Formula	Case	Functional	Remark	Bader charge of the attacked In [e]	Bader charge of the leaving O [e]
amorphous In2O3	reaction In-O + H2S → In-SH + H-O of one molecule with one In-O bond, at one 2.14 Å bond picked as typical, with the attacked In bonded to 6 O, and the leaving O to 3 In at angles of 100° and 118° to the bond, before the molecule comes	r²SCAN+rVV10	a learned potential made the glass	1.94	-1.28